Computed values

Crystal & Theory & Remark & Result \\
\hline
R-3m YOF(0001) on I41/a CaWO4(112) & r2SCAN+rVV10 & - & work per unit area to separate the interface into two free surfaces 0.885 J/m²; closest atomic contact across the interface 2.11 Å; interface dipole -0.568 eV \\
orthorhombic BaB$_2$Se$_6$(001) with a tetragonal TiAl$_3$(001) overlayer & r2SCAN+rVV10 & this method failed a lab check: work of separation & work per unit area to separate the interface into two free surfaces 1.90 J/m² \\